formula	space group	theory	wavelength (dip in reflectance) [nm]	reflectance (dip in reflectance) [%]
FeCo<sub>8</sub>	I4/mmm, no. 139	r2SCAN	440	54
AgPd<sub>2</sub>S<sub>4</sub>	Fd-3m, no. 227	r2SCAN	490	43
YPt3Sb	I4mm	r2SCAN	570	48
Nb3Ru3Pd2	Pmmm	r2SCAN	440	58
Zr<sub>3</sub>Cu<sub>3</sub>O	Fd-3m, no. 227	r2SCAN	400	41
CaRhGa	P4/nmm, no. 129	r2SCAN	410	43
Mg<sub>2</sub>Pt<sub>5</sub>Cu	I4/mmm, no. 139	r2SCAN	630	60
SrAgZnAl<sub>2</sub>	Imm2, no. 44	r2SCAN	500	48